Computed values

With DFT (r2SCAN), we obtain for Yb6IrO12 (R-3, No. 148) a V_zz at the Ir nucleus of 8.82 ×10²¹ V/m², a quadrupole asymmetry parameter for iridium of 0.00, an absolute value of the nuclear quadrupole coupling constant of iridium of 174 MHz and a highest zero-field quadrupole resonance frequency of the Ir nuclei of 87.1 MHz.
Calculations on Ba2IrO6 (P63mc) with DFT (r2SCAN) yield a V_zz at the Ir nucleus of 2.44 ×10²¹ V/m², a quadrupole asymmetry parameter for iridium of 0.00, an absolute value of the nuclear quadrupole coupling constant of iridium of 48.1 MHz and a highest zero-field quadrupole resonance frequency of the Ir nuclei of 24.0 MHz.
Calculations on a magnesium interstitial (Mg_i) in Mg2ZnP2 (P3m1, No. 156) with r²SCAN with HSE06 band edges (remark: further charges may be stable) yield a ZPL energy for hole capture by the 0 charge state of 1.10 eV, an E_rel (h⁺ capture at q = 0) of 0.32 eV, a mean phonon energy E_ph for capture of a hole by the 0 charge state of 25 meV, a luminescence band maximum for radiative capture of a hole by the defect with charge 0 of 0.78 eV and an emission FWHM at 300 K for hole capture in charge state 0 of 0.31 eV.
Calculations on La6RhBr10 (P-1, No. 2) with r²SCAN+rVV10 yield a net magnetization of 0.00 μB per atom.